DFT results

According to r²SCAN, In3WN5 (I-42d, tetragonal) has a mass per unit volume of 6.84 g cm⁻³, a signed distance to the hull of all other phases (positive above) of 121 meV atom⁻¹ and a cohesive energy of the solid of 4.45 eV per atom.
According to r2SCAN, under hydrostatic pressure, Cu3Os4O12 (Im-3, cubic) has a bulk modulus under hydrostatic pressure of 250 GPa.
According to r2SCAN+U+rVV10, CsLiMg3Co8Si16O40F8 (C2/m, monoclinic) has an incompressibility of 53 GPa.
According to r²SCAN, Mn2NiZn (Fm-3m, cubic) has a max. atomic moment of 3.72 Bohr magnetons, a saturation magnetization of 1.82 T, an unsigned degree of spin polarisation at E_F of 23 % and an energy of the lowest non-ferromagnetic order relative to the ferromagnetic state of 54 meV per magnetic atom.
At the r2SCAN+rVV10 level, GaSn3As5 (C222, orthorhombic) shows an average volume per atom of 26.4 Å3/atom.
According to GGA-PBEsol, Fe2Ni (I4/mmm, tetragonal) has a shear elastic modulus of 72 GPa and a Young's modulus of elasticity of 193 GPa.
According to r²SCAN, BaCu3PSe5 (P21/m) has a calculated minimum direct energy gap of 0.49 eV.
According to r²SCAN, Mn3TiN3 (Pmmm, orthorhombic) has a max. atomic moment of 3.29 Bohr magnetons, a saturation magnetization of 0.00 T, an unsigned degree of spin polarisation at E_F of 0.00 % and an energy of the lowest non-ferromagnetic order relative to the ferromagnetic state of -112 meV per magnetic atom.
According to AFQMC on cohesion (against r2SCAN), NaBe4N3 (Cmcm, orthorhombic) has an AFQMC correction to E_coh of -0.13 eV per atom.
At the r²SCAN level, SrCaMoO5 (P21/c) shows a ΔH_f of -2.81 eV per atom.
At the r²SCAN level, Ba2CrRuO6 (R-3m) shows an average volume per atom of 13.5 Å3/atom.
At the r²SCAN level, BaRh2Si2 (I4/mmm, tetragonal) shows a ΔH_f of -0.94 eV per atom.
According to r²SCAN, Ga19Ru4O15 (P-1) (no spin) has an average volume per atom of 11.6 Å3/atom.
At the r2SCAN+U level, ZnPtCrO3 (R-3m, rhombohedral) shows a mass per unit volume of 8.71 g cm⁻³, a signed distance to the hull of all other phases (positive above) of 100 meV atom⁻¹ and a density of states at the Fermi level of 0.06 per eV per atom.
According to r²SCAN, CrFeGe (Pbcm, orthorhombic) has an average volume per atom of 13.7 Å3/atom.
According to r²SCAN, the (100) surface of Li6Mn2ON2S (P4bm) has an E_surf of 0.84 J m-2.
According to r2SCAN+rVV10, Ba2Sr2Ag2PbBi2Te6 (R-3m, rhombohedral) has a mass per unit volume of 6.26 g cm⁻³, a signed distance to the hull of all other phases (positive above) of 68 meV atom⁻¹, a cohesive energy of the solid of 3.66 eV per atom and a density of states at the Fermi level of 0.03 per eV per atom.
According to r²SCAN, MgBeAl4Si2N8 (P1, triclinic) has a mass per unit volume of 3.24 g cm⁻³, a signed distance to the hull of all other phases (positive above) of 42 meV atom⁻¹ and a cohesive energy of the solid of 5.69 eV per atom.
At the PBEsol+DMFT at 600 K with a fixed double counting level, Ti2Cr3Ge4 (Pnma, orthorhombic) (double counting: fixed, bands: pbesol, kelvin: 600) shows a spectral weight on magnetic ions normalised to the total at the poorer edge of the DMFT energy gap, assigned 0 if there is no gap or a broad band sets it of 0.00 %.
According to r2SCAN+rVV10, the (110) surface of Cd3ZnTe4 (P-43m) has an E_surf of 0.38 J m-2.
According to G0W0 from HSE06 with spin-orbit coupling, BaIn2Ge6As2 (P-3m1) (start: HSE06) has an energy margin of the topological classification (G0W0) of 0.01 eV and an E_inv (G0W0, negative for inverted bands) of -0.01 eV.
According to r2SCAN+rVV10, the (100) surface of Bi2Se2S (Pnma) has an ionization potential (IP) of 5.58 eV.
At the r²SCAN level, AlSi3C3N (P3m1, trigonal) shows a signed distance to the hull of all other phases (positive above) of 34 meV atom⁻¹ and a cohesive energy of the solid of 6.25 eV per atom.
In experiments on B2O3 (phase not stated), the mean surface energy is 0.096 J/m² (solid). At the r²SCAN level, the (130) surface of B2O3 (Cc) shows an E_surf of 0.89 J m-2.